compound	symmetry	observed	functional	result
ThB₆ (thorium hexaboride)	Pm3̄m	density 6.99 g/cm³ (cubic)	r²SCAN	shear modulus of elasticity 127 GPa; Young's modulus 315 GPa; transverse contraction ratio 0.24; crystallographic density D_x 7.11 g/cc; bulk modulus −V(∂P/∂V) 204 GPa; universal anisotropy index A^U 1.8
Ru₃Be₁₇	Im3̄	-	r²SCAN	⟨V_Bader⟩(Ru) 38.4 Å3; ⟨V_Bader⟩(Be) 2.8 Å3
NiRu₂B₂	P4/mbm	-	r²SCAN	⟨V_Bader⟩(Ni) 9.2 Å3; ⟨V_Bader⟩(Ru) 12.6 Å3; ⟨V_Bader⟩(B) 6.9 Å3
C24H24Cu2N6O12	P-1	-	r2SCAN+rVV10	m_e* (DOS) 24 m_0; N_C (300 K) 2.9e+21 cm^-3; splitting between the lowest CB and the next like-spin CB 0.58 eV; hole effective mass 34 m_0; valence band DOS mass 16 m_0; VB effective density of states at 300 K 1.6e+21 cm^-3